When monoclinic KNaH4N2 in Pm is calculated with PBEsol+D3(BJ) (remark: doubtful: it includes the strain energy of another functional's geometry), the ΔH_mix relative to KH2N (P21/m) and NaH2N (P21/m) is 30.06 meV per atom.